DFT results

Pt(CH3)2(CO)2···OH pre-reaction complex for gas-phase abstraction leading to Pt(CH2)(CH3)(CO)2 + H2O, in the doublet electronic state | ωB97X-D3(BJ) | C-H distance (bond that the reaction breaks): 1.10 Å | C-H Mayer bond order (bond that the reaction breaks): 0.95 | O-H distance (bond that the reaction forms): 2.87 Å | O-H Mayer bond order (bond that the reaction forms): 0.00
transition state of the gas-phase oxidative addition IrCp + CH4 → IrH(CH3)Cp, step 2 of 2 along the triplet reaction coordinate | ωB97X-D3(BJ) | C-H distance (bond that the reaction breaks): 1.47 Å | C-H Mayer bond order (bond that the reaction breaks): 0.38 | Ir-C distance (bond that the reaction forms): 2.15 Å | Ir-C Mayer bond order (bond that the reaction forms): 0.67 | Ir-H distance (bond that the reaction forms): 1.61 Å | Ir-H Mayer bond order (bond that the reaction forms): 0.62
gas-phase abstraction from SiH3N(CH3)2 by CF3 to form SiH2N(CH3)2 and CHF3 | ωB97X-D3(BJ) | C-H distance (new bond in the second product): 1.10 Å | C-H Mayer bond order (new bond in the second product): 0.99 | Hirshfeld charge on the C in the second product: 0.21 e
transition state of the gas-phase abstraction Ru(CH3)Cp(CO)2 + CH3 → Ru(CH2)Cp(CO)2 + CH4, reaction path with spin multiplicity 2 | ωB97X-D3(BJ) | C-H distance (breaking bond): 1.30 Å | C-H Mayer bond order (breaking bond): 0.56 | C-H distance (forming bond): 1.40 Å | C-H Mayer bond order (forming bond): 0.50
transition state of the gas-phase abstraction Ru(cod)(CO)3 + O → Ru(cyclo[CH2CH2CHCHCH2CHCHCH])(CO)3 + OH, triplet path; cod: 1,5-cyclooctadiene | ωB97X-D3(BJ) | C-H distance (breaking bond): 1.28 Å | C-H Mayer bond order (breaking bond): 0.57 | O-H distance (forming bond): 1.23 Å | O-H Mayer bond order (forming bond): 0.43